Computed values

Q: What does HSE06+SOC give for Bi4As2S3 (space group #164)?
A: The Sa (undoped, 900 K) is 12 μV/K.

Q: What does r2SCAN+SOC give for In2Sn3S7 (indium tin sulfide) (space group #11) (remark: The undoped crystal's own electrons and holes change the coefficient by 10 μV/K or more up to 10¹⁸ per cm³ at 600 K and up to 10¹⁹ at 900 K, and the second set's often at heavier doping and lower temperature too. Those values hang on the gap, and on giving electrons and holes the same relaxation time. r2SCAN usually makes a gap too narrow. HSE06 gives these bands a gap of 1.02 eV)?
A: The Seebeck coefficient α at room temperature without doping is -245 μV/K.

Task: estimate the HSE06+SOC result for AgMnO4 (space group P21/c).
Answer: Seebeck coefficient S of the undoped material in its most conductive direction at 600 K 350 μV/K and intrinsic S at T = 600 K along the principal axis with the smallest σ 671 μV/K

Q: What does HSE06+SOC give for PbZrS3 (lead zirconium sulfide) (space group #62)?
A: The Seebeck coefficient α at 900 K without doping is -203 μV/K.